First-principles data

formula; symmetry; case; functional; remark; result
trigonal YOF; -; iron interstitial; r2SCAN with HSE06 band edges; further charges may be stable; "charge-state transition level (+1/0) referenced to the VBM 5.45 eV; charge-state transition level (+1/0) under the CBM 1.19 eV"
inverse spinel SnMg2O4; Imma; vanadium on the tin site; r2SCAN with HSE06 band edges; -; spectral width of the emission at T = 300 K (e⁻ capture, initial q = +1) 0.64 eV
La3VO8H3; P2_1/m; (001) surface plane, 2 O termination above OH3; r2SCAN+U; -; magnetization integrated within the sphere around each topmost V atom 0.71 Bohr magnetons
α-BeCl2; Ibam; scandium on the beryllium site; r2SCAN+rVV10 with HSE06 band edges; -; luminescence band width at 300 K for capture of a hole by the defect with charge 0 0.45 eV
LaSbS2Br2; P21/c; O on Br's site, site 4e at 0.34 0.18 0.66, in the growth that favours it most; r2SCAN+rVV10 with HSE06 band edges; -; defect formation energy E^f for a mid-gap Fermi level 1.15 eV
WY6O12; R-3; erbium on the yttrium site, in the growth that favours it most; r2SCAN with HSE06 band edges; further charges may be stable; E_f(q = 0, EF = E_VBM) 0.10 eV
LaO4N; Pcca; -; r2SCAN+rVV10; -; "overall nucleus-to-nucleus thickness of the 2D sheet 9.30 Å; interlayer spacing in the crystal 9.02 Å; closest atomic contact between neighboring layers 2.89 Å"
Pr2USe5; Pnma; (001) surface, ending in Se over 3 Se, from the bulk band edges; r2SCAN+rVV10; 4f levels left out; EA 4.92 eV
zircon-type ZrSiO4; -; lanthanum on the zirconium site; r²SCAN; -; "charge-state transition level (+1/0) referenced to the VBM -0.11 eV; charge-state transition level (0/−1) referenced to the VBM 0.10 eV"
Hg2Cd; I4/mmm; (110) surface, ending in Hg2Cd over Hg2Cd; r²SCAN; -; "displacement of surface mercury atoms away from the middle of the slab 0.01 Å; displacement of surface cadmium atoms away from the middle of the slab -0.16 Å"
AgInCr4Se8; F-43m; (110) surface, ending in Cr over 2 Se; r²SCAN; -; displacement of surface chromium atoms away from the middle of the slab -0.21 Å
Sc2CuAl; P4/mmm; (100) surface, ending in half a plane of CuAl over 2 Sc; r²SCAN; -; E_vac − EF 3.88 eV
UTe4Br5; P-1; (011) surface plane, Br termination above U; r2SCAN+rVV10; -; γ_surf 0.30 J/m2
SrSi7N10; Pc; (100) surface plane, half a layer of Sr termination above N; r²SCAN; -; "average surface energy 1.63 J/m2; height of occupied surface states above the valence-band maximum (VBM) 0.26 eV; unoccupied surface-state position below the conduction band edge 0.94 eV; mean direction-averaged surface stress (tensile positive) -1.2 N/m"
In6TeO12; R-3; oxygen-site vacancy, site 18f at 0.02 0.22 0.4, in the growth that favours it most; r2SCAN with HSE06 band edges; further charges may be stable; defect formation energy E^f for a mid-gap Fermi level -0.33 eV
CoB2O4; C2/c; (100) surface plane, B termination above 2 O; r2SCAN+U; -; calculated energy gap at the surface 3.14 eV